| Crystal | Space group | Functional | Birefringence at 193 nm from the HSE06 band structure | HSE06 refractive index at 193 nm |
|---|---|---|---|---|
| CsGdSe4 | P4/nbm | DFT-HSE06 | 0.551 | 2.09 |